DFT results

crystal	space group	case	functional	result
ScCu2InO4	P-3m1	-	r2SCAN	minimum optical phonon frequency ω_min at the Γ point (imaginary modes negative) 44.65 1/cm; direction-averaged lattice contribution to the thermal conductivity at 300 K 22.05 W m⁻¹ K⁻¹
Cu4SiGeTe6	Cm	-	PET-OMat-S (machine-learned potential)	minimum optical phonon frequency ω_min at the Γ point (imaginary modes negative) 37.22 1/cm
Cu2CdPbO2Te2	Fmm2, No. 42	pressure: 2 GPa	r2SCAN	minimum optical phonon frequency ω_min at the Γ point (imaginary modes negative) 33.82 1/cm
Be2Cd2STe3	Pmm2, No. 25	using the Be2Hg2STe3 cell parameters	BLYP+D4	minimum optical phonon frequency ω_min at the Γ point (imaginary modes negative) 23.17 1/cm
NbSe2Br2	P-1, No. 2	-	HSE06+D3(BJ)	minimum optical phonon frequency ω_min at the Γ point (imaginary modes negative) 66.90 1/cm
LaCuSi3	I4mm, No. 107	-	HSE12s	minimum optical phonon frequency ω_min at the Γ point (imaginary modes negative) 112.1 1/cm
MgCdZn2S4	Cm	+1.6% biaxial strain in the (001) plane	r2SCAN	minimum optical phonon frequency ω_min at the Γ point (imaginary modes negative) 59.68 1/cm; ⟨ε∞⟩ 4.990; static refractive index n(0) averaged over directions 2.234
TiMo2CN2	P3m1, No. 156	-	PBEsol	minimum optical phonon frequency ω_min at the Γ point (imaginary modes negative) 161.7 1/cm
Mg2In3GaO8	R-3m, No. 166	biaxially strained by -3.6% in the (11-20) plane, cell otherwise fixed	r2SCAN	minimum optical phonon frequency ω_min at the Γ point (imaginary modes negative) 82.10 1/cm; ⟨ε∞⟩ 3.557; static refractive index n(0) averaged over directions 1.886
Li2TeIBr5	Cm, No. 8	uniaxial strain ∥ [100]: +1%	HSE06+D3	minimum optical phonon frequency ω_min at the Γ point (imaginary modes negative) 53.95 1/cm
NbMo2C2	R-3m, No. 166	-	r2SCAN	minimum optical phonon frequency ω_min at the Γ point (imaginary modes negative) 103.7 1/cm
KAuC2	P4_2/mmc, No. 131	biaxially strained by +2.4% in the (001) plane	r2SCAN	minimum optical phonon frequency ω_min at the Γ point (imaginary modes negative) 24.89 1/cm; ⟨ε∞⟩ 3.761; static refractive index n(0) averaged over directions 1.939; ne − no -0.285
ScInGa2N4	I-4, No. 82	-	r2SCAN	minimum optical phonon frequency ω_min at the Γ point (imaginary modes negative) 163.0 1/cm; ⟨ε∞⟩ 6.116; static refractive index n(0) averaged over directions 2.473; ne − no -0.037
GaAl3P3Sb	Cm	-3% uniaxial strain along [010], other dimensions held	HISS	minimum optical phonon frequency ω_min at the Γ point (imaginary modes negative) 67.76 1/cm
CuSnF6	P-1, No. 2	uniaxial strain ∥ [010]: -1.5%	CHGNet 0.3.0 (machine-learned potential)	minimum optical phonon frequency ω_min at the Γ point (imaginary modes negative) 83.75 1/cm
InGaN2	Pmn2_1, No. 31	-	PBEsol	minimum optical phonon frequency ω_min at the Γ point (imaginary modes negative) 94.79 1/cm; direction-averaged lattice contribution to the thermal conductivity at 300 K 65.67 W m⁻¹ K⁻¹; mean κ_lat of the monoisotopic crystal at T = 300 K 69.73 W m⁻¹ K⁻¹
TaNbSi2C4	P3m1, No. 156	biaxially strained by -3% in the (10-10) plane	PET-OMat-S (machine-learned potential)	minimum optical phonon frequency ω_min at the Γ point (imaginary modes negative) 47.39 1/cm
In2N	I4_1/amd, No. 141	using the Sc2N cell parameters	PBEsol	minimum optical phonon frequency ω_min at the Γ point (imaginary modes negative) -196.8 1/cm
Mg5ZnO6	P-6m2, No. 187	biaxially strained by -1% in the (11-20) plane	PBEsol	minimum optical phonon frequency ω_min at the Γ point (imaginary modes negative) 117.5 1/cm; direction-averaged lattice contribution to the thermal conductivity at 300 K 29.76 W m⁻¹ K⁻¹; in-plane (⊥ c) lattice thermal conductivity at 300 K 29.36 W m⁻¹ K⁻¹; c-axis phonon thermal conductivity κph at T = 300 K 30.56 W m⁻¹ K⁻¹; mean κ_lat of the monoisotopic crystal at T = 300 K 31.01 W m⁻¹ K⁻¹
Mn3ZnC	Pm-3m, No. 221	biaxially strained by -1.2% in the (110) plane	r2SCAN	minimum optical phonon frequency ω_min at the Γ point (imaginary modes negative) 153.3 1/cm
CoCu3	R-3m, No. 166	-	PBEsol	minimum optical phonon frequency ω_min at the Γ point (imaginary modes negative) 88.85 1/cm
NaK3TiS4	P-43m, No. 215	-	PBEsol	minimum optical phonon frequency ω_min at the Γ point (imaginary modes negative) -72.55 1/cm; ⟨ε∞⟩ 2.659; static refractive index n(0) averaged over directions 1.631; ne − no 0.000
TaNb2CN2	Cm, No. 8	-	PBEsol	minimum optical phonon frequency ω_min at the Γ point (imaginary modes negative) 179.5 1/cm; dimensionless electron–phonon coupling λel-ph 0.299; electronic MFP λe (T = 300 K) 6.533 nm
BAlAs2	Pmm2	-	PET-OMat-S+D3(BJ) (machine-learned potential)	minimum optical phonon frequency ω_min at the Γ point (imaginary modes negative) 55.87 1/cm
Sr3Ca3SnS8	R-3m	+3% uniaxial strain along [11-20]	r2SCAN	minimum optical phonon frequency ω_min at the Γ point (imaginary modes negative) 75.36 1/cm; ⟨ε∞⟩ 4.484; static refractive index n(0) averaged over directions 2.118
BaCdLa2O5	Immm	on the lattice of BaMgLa2O5	PBEsol	minimum optical phonon frequency ω_min at the Γ point (imaginary modes negative) -226.5 1/cm; ⟨ε∞⟩ 4.911; static refractive index n(0) averaged over directions 2.216
CAsO3	R-3m, No. 166	-	HSE06+D3	minimum optical phonon frequency ω_min at the Γ point (imaginary modes negative) -304.4 1/cm
SrHg3Ga	I4mm	on the lattice of SrZn3Ga	r2SCAN	minimum optical phonon frequency ω_min at the Γ point (imaginary modes negative) 27.44 1/cm
GaCl2I	P-1	at 2 GPa	HSE06+D3	minimum optical phonon frequency ω_min at the Γ point (imaginary modes negative) 41.52 1/cm
CuAl3P2Se2	P-4m2, No. 115	-	r2SCAN	minimum optical phonon frequency ω_min at the Γ point (imaginary modes negative) 64.93 1/cm; direction-averaged lattice contribution to the thermal conductivity at 300 K 9.399 W m⁻¹ K⁻¹; in-plane (⊥ c) lattice thermal conductivity at 300 K 11.73 W m⁻¹ K⁻¹; mean κ_lat of the monoisotopic crystal at T = 300 K 9.553 W m⁻¹ K⁻¹
Sc2P	P4/nmm, No. 129	-	PET-MAD-S 1.6 (machine-learned potential)	minimum optical phonon frequency ω_min at the Γ point (imaginary modes negative) 170.3 1/cm
LaCuGa2Al	I-4m2, No. 119	-	PBEsol	minimum optical phonon frequency ω_min at the Γ point (imaginary modes negative) 67.18 1/cm; phonon resistivity ρph perpendicular to c at T = 300 K 16.34 uOhm cm; ρph(300 K) along c 30.53 uOhm cm; dimensionless electron–phonon coupling λel-ph 0.286; electronic MFP λe (T = 300 K) 11.52 nm